formula, symmetry, system, functional, result, measured
Li2HfO3, C2/c, -, r2SCAN, ΔEf -3.01 eV per atom, "formation enthalpy = -1774 kJ/mol (monoclinic, 298 K)"
Ir2SrAs2, I4/mmm, -, r²SCAN+rVV10, V/N 19.9 Å^3/atom, -
Sc5Zr2Ta3Os10, C2/m, (001) surface, r2SCAN, electron work function 3.49 eV, -
rock-salt HfN (100), Fm-3m, sites: 2, the study of adsorption in the RPA (on RPBE's orbitals and structures), RPA energy of atop CO relative to its most stable non-atop site 0.03 eV, -
Hf5Cd3O13, R-3, -, HSE06, calculated VBM–CBM gap 4.23 eV, -
In2S, R-3m, -, r²SCAN+rVV10, degree of elongation of the equilibrium particle shape 1.05; flatness of the Wulff polyhedron 1; weighted surface energy of the Wulff shape 0.36 J m-2; formation energy of a 5 nm nanoparticle -0.316 eV per atom; ECS sphericity 0.95, -
NdTl3Se3 (001), P2_1/m, -, r²SCAN+rVV10, surface formation energy 0.16 J m-2, -
Th2SrBaRb4O8, C2/m, -, r2SCAN, magnetic moment per atom 0.00 μB/atom, -